First-principles data

Formula & Symmetry & Functional & Remark & Formation energy [eV/atom] \\
\hline
Hf2TiC3 & I4/mmm, no. 139 & PBEsol & - & -0.9 \\
TaCrMo2P4 & Pmm2, no. 25 & LDA & doubtful: it includes the strain energy of another functional's geometry & -0.8 \\